Simulation summary

HSE run on zircon-type hafnium silicate, N–N defect pair (N_O–N_O), charge -1, spin 1/2, about C1 symmetry, nucleus: N with 1 Si at 1.65 Å and 2 Hf at 2.03 to 2.19 Å, part of the defect, 2.74 Å from the atom with the most spin (remark: this charge is never the stable one) finished: isotropic hyperfine parameter A_iso of ¹⁴N = 11.8 MHz, axial part b of the ¹⁴N hyperfine interaction (A∥ = a_iso + 2b) = 7.65 MHz, e²Qq/h (¹⁴N) = 1.17 MHz, EFG asymmetry (Vxx − Vyy)/Vzz = 0.55, Voronoi spin population of the atom = 0.148 electrons, site-projected net spin of s character (PAW sphere) = 0.006 electrons
optB88-vdW//rev-vdW-DF2 run on the reaction SiI3OH* → SiI3* + OH* on Si-terminated hexagonal MoSi2(10-11) (remark: not checked against measurements; the surface itself rearranges; an adsorbate has partly split) finished: reaction energy for separately adsorbed reactants and products = -0.97 eV
r2SCAN+rVV10 run on α-cristobalite SiO2(101) surface with a single-silanol density of 4.9 nm⁻², reaction O-Ru(C5H5)* + O3 → O-Ru(C5H5O3)* (oxidant's insertion; following O-H* + RuCp2 → O-Ru(C5H5)* + CpH; the grafted Ru is bonded to one O and one OH of the surface), surface supercell of 1.63 nm² (remark: not checked against measurements; the surface has already gained unpaired spins) finished: adsorption energy prior to reaction, negative for binding = -1.19 eV
HSE run on 3C-silicon carbide (F-43m, #216), Ir-for-Si substitution (Ir_Si), 3C polytype, charge 0, spin 1/2, about Cs symmetry, nucleus: C with 4 Si at 1.88 to 1.89 Å, 4.77 Å from the atom with the most spin, mean of 2 alike, the 3rd highest in isotropic coupling's size of 4 such (remark: probably depends on the cell's size) finished: principal ¹³C hyperfine coupling constant of smallest magnitude = 11.5 MHz, intermediate-magnitude principal value of the ¹³C hyperfine tensor = 11.5 MHz, largest-magnitude principal component of the carbon-13 HFC tensor = 13.6 MHz, core polarisation term of the ¹³C isotropic HFCC = -0.33 MHz
r²SCAN run on amorphous gallium zinc oxide with an atomic Ga:Zn ratio of 1:1, O atom (neighbours Ga at 1.85 Å (which has 4 O), Ga at 1.94 Å (4 O), Ga at 2.00 Å (5 O), Zn at 2.13 Å (4 O); 3.28 Å from the defect) at an O vacancy (charge +2; the missing O was bonded to 2 Ga and 1 Zn; nearest metals Ga at 2.7 Å, Ga at 3.2 Å, Ga at 3.3 Å, Zn at 3.4 Å and Ga at 3.5 Å) (remark: not checked against measurements; a learned potential made the glass; includes a lasting rearrangement of the glass; without the cell's charged background, about 0.2 eV higher per unit of positive charge; with the core hole its sign may differ) finished: O 1s binding energy shift in the initial-state approximation, relative to the O mean in the pristine film = 0.99 eV, O 1s BE shift (initial state only, same atom, defective minus pristine) = -0.25 eV
B3LYP-D4/C-PCM with no outer waters run on aqueous [Ca(C6H5O7)(OH)(H2O)3]²⁻, distorted capped trigonal prismatic, singlet, ligand bound by 1 alcohol OH and 2 carboxyl O, protonated at coordinated alcohol O; ligand, in any protonation state: citrate finished: largest harmonic vibrational wave number ν̃ = 3856 cm^-1
HSE06 on r2SCAN geometries (VASP) run on InP (F-43m), Mn on In's site at the intrinsic stacking fault on (111), charge -1, relative to its site in the bulk on the polar fault's lower-energy side (remark: not checked against measurements; uncertain by about 0.005 eV from the potential step across the fault) finished: site energy at 0.4 Å from the fault center toward the cation face (hexagonal stacking) = 0.015 eV, site energy at 3.0 Å from the fault center toward the anion face (hexagonal stacking) = -0.003 eV
ωB97M-V/C-PCM//B3LYP-D4 run on water-induced Zr–O bond scission in aqueous Zr(OH)3-OZr(OH)3 (a molecular model of ZrO2), hydrolysis in pure water, 3 additional explicit water molecules (remark: this method missed its lab check; the change with temperature is unreliable; the metal has fewer neighbors than in many solids, so may react far more easily than its film; the metal may hold too few waters; ωB97M-V's barriers on metals are below measured ones; forms with a further bridge, which can be much lower, were left out) finished: log10 of the reaction rate per bond in 1/s from the Eyring equation for pure water at 80 °C = 4.0, log10 of the reaction rate per bond in 1/s from the Eyring equation for pure water at 160 °C = 5.4
LAK on r2SCAN geometries run on amorphous In-Ga-Zn oxide (In:Ga:Zn = 2:1:3), O atom (bonded to 1 In and 3 Zn; 3.58 Å from the defect) at an O vacancy with one H 3.7 Å away (charge +1; as H on metal; the missing O was bonded to 3 In and 2 Zn; the metals nearest to the vacant site are Zn at 2.2 Å, In at 2.2 Å, In at 2.3 Å, In at 2.5 Å and Zn at 2.5 Å) (remark: such values missed their lab check; a learned potential made the glass) finished: oxygen-17 quadrupolar coupling C_Q = 2.94 MHz
r²SCAN run on argutite (germanium dioxide), Ca-for-Ge substitution (Ca_Ge) finished: Bader charge of the Ca atom in charge state -2 = 1.55 e
r2SCAN ΔSCF on r2SCAN+rVV10 geometries run on hydroxylated (001) face of monoclinic-phase HfO2 bearing 7.6 bridging OH groups per square nanometer, O atom (bonded to H and O, and to Hf of the surface) of intact adsorbed H2O2, adsorbed at a surface density of 0.95 × 10¹⁴ per cm² (remark: not checked against measurements; less sure, as electrons probably drifted into a level that the hole pulls down) finished: O 1s BE shift (ref. O bound to H and O in H2O2 gas) = -0.93 eV, final-state (screening) part of the O 1s shift relative to O bonded to H and O in gaseous H2O2 = -2.42 eV
r²SCAN run on CaF2 (Fm-3m), La on Ca's site next to interstitial F, in its lowest form at each charge (remark: not checked against measurements) finished: Ω_rel for q = +1 with EF at the valence-band maximum = 16.2 Å3, V_rel (q = +1, EF = CBM) = 26.9 Å3
DD-r2SCAN run on magnesium oxide (Fm-3m, #225), Fe-for-Mg substitution (Fe_Mg), total magnetic moment 5 μB for q = +1 and 4 μB for q = 0 finished: transition level ε(+/0) measured from the VBM = 4.14 eV, transition level ε(+/0) measured down from the CBM = 4.48 eV
HSE run on diamond-cubic Ge (Fd-3m), interstitial Mn, at the measured lattice, charge +1, spin 2, about C3v symmetry, nucleus: Ge with 4 Ge at 2.44 to 2.45 Å, 6.32 Å from the atom with the most spin, mean of 6 alike finished: Voronoi spin population of the atom = -0.003 electrons, site-projected net spin of s character (PAW sphere) = -0.001 electrons
RPBE//rev-vdW-DF2 run on reaction MoCp(CO)2(NO)* + O* → Mo(cyclo[CCHCHCHCH])(CO)2(NO)* + OH* on Mo(321) precovered with 10.8 O per nm², A = 1.67 nm² (remark: the clean surface's cell may differ in width) finished: change in transition-state energy from the clean surface, with both energies relative to the gas = 4.64 eV
r2SCAN+rVV10 run on otherwise clean GaAs(111)A (2×2), reaction C(CH3)3* → H* + CH2C(CH3)2(g) (β-hydride elimination; the group's β H atom goes to a surface As atom that is bonded to its site) at two bonded surface atoms (Ga-C(CH3)3 and bare As), surface supercell of 1.66 nm² finished: formed H-As bond length in the final state (FS) = 1.51 Å
HSE06 on r2SCAN geometries run on amorphous gallium zinc oxide with an atomic Ga:Zn ratio of 1:5, hydroxyl's H at interstitial H (charge +1) (remark: such values missed their lab check, which had only other elements; a learned potential made the glass; some sites include a lasting rearrangement of the glass) finished: magnitude of the ²H NQCC C_Q, 28-site average = 0.242 MHz, min abs(C_Q) for ²H over 28 sites = 0.165 MHz, ²H nuclear quadrupole coupling constant C_Q (absolute value, maximum over 28 sites) = 0.299 MHz, 1σ dispersion in the magnitude of C_Q (e²qQ/h) for ²H over 28 sites = 0.046 MHz, absolute ²H quadrupole coupling constant C_Q, averaged over the 5 sites where the attached O is coordinated by 1 Ga and 2 Zn = 0.239 MHz, average absolute quadrupolar coupling constant C_Q of H-2, 19 sites with its O bonded to 3 Zn = 0.246 MHz
PBEsol on HSE06 geometries run on HZO (Pc, #7), Sr–Sr defect pair (Sr_Hf–Sr_Hf), polar orthorhombic phase, Hf and Zr in alternate (001) planes, charge -1, spin 1/2, about C1 symmetry, nucleus: Sr with 8 O at 2.22 to 2.70 Å, part of the defect, 2.28 Å from the atom with the most spin (remark: this charge is never the stable one; the sign means little, as η is near 1) finished: ⁸⁷Sr QCC (eQV_zz/h) = 47.5 MHz
HSE run on interstitially incorporated H close to where the Al2O3 film meets the 4H-SiC(0001) substrate, 3.8 Å into the amorphous Al2O3 from interface 2, the C face, (000-1), of 4H-SiC against Al2O3, bonded to 2 O at charge +1, bonded to 1 O at charge -1, Fermi level at the VBM of 4H-SiC, against H2 molecules (remark: one site in one model; includes a wider rearrangement of the stack; not checked against measurements) finished: ΔHf (q = +1) = -1.50 eV
RPBE//r2SCAN+rVV10 run on HfN (100) surface, bare before adsorption, with 9.8 × 10¹⁴ F atoms/cm² adsorbed, reaction 1/2 F2(g) → F(surface), cell area 0.81 nm² (remark: not checked against measurements; a rebuilt layer, which a real surface needn't reach; r2SCAN+rVV10's magnetism here may be an artefact) finished: average reaction energy from zero to this coverage = -4.69 eV, mean reaction energy between 7.4 nm⁻² and this coverage = -4.51 eV
HSE06-D3(BJ)//r2SCAN+rVV10 run on (2×1) Si(001) at zero adsorbate coverage, reaction Ge2H6(g) → Ge2H5* + H* (dissociative adsorption) at facing atoms of two dimer rows (bare Si and bare Si), simulation cell of area 2.36 nm² (remark: a state with two lone dangling bonds may have a lower, spin-polarized form; its k-points omit Γ, so the gap may be too wide) finished: theoretical thin-slab Eg including surface states in the adsorbed-product state = 0.94 eV
r2SCAN molecular dynamics run on TiN(111), with a full layer of F in the places of the next N, recoil ejection of F from the surface, kick along the outward normal to the F atom, which has 3 F-Ti bonds to the surface and lies 0.02 Å below the highest atom, 0.93 nm² cell at 0 K (remark: not checked against measurements; from the kinematics of one elastic head-on hit from behind, so not a sputtering threshold) finished: minimum incident He ion energy to reach the recoil threshold = 12.0 eV, minimum incident Ne ion energy to reach the recoil threshold = 6.92 eV, minimum incident Ar ion energy to reach the recoil threshold = 7.92 eV, minimum incident Kr ion energy to reach the recoil threshold = 11.5 eV, minimum incident Xe ion energy to reach the recoil threshold = 15.7 eV, threshold electron energy for knock-on ejection = 56.7 keV
PBEsol ΔSCF on r2SCAN+rVV10 geometries run on clean α-Al2O3(0001), N atom (bonded to 2 C and Ta, and to Al of the surface; one of 2 alike) of intact adsorbed Ta(NtBu)(NEt2)3, adsorbed at a surface density of 0.73 × 10¹⁴ per cm² (remark: not checked against measurements; partly dissociated, with a bond stretched by over 18%) finished: ΔBE(N 1s) relative to N coordinated to 2 C and one Ta in gaseous Ta(NtBu)(NEt2)3 = 0.28 eV
HSE06 on r2SCAN geometries run on amorphous gallium zinc oxide with an atomic Ga:Zn ratio of 2:1, O atom (bonded to 3 Ga; 3.51 Å from the defect) at interstitial H (charge +1; as a hydroxyl; nearest metals Ga at 2.3 Å, Ga at 2.4 Å, Ga at 2.6 Å, Zn at 2.6 Å and Zn at 3.0 Å) (remark: such values missed their lab check; a learned potential made the glass) finished: oxygen-17 quadrupolar coupling C_Q = 4.62 MHz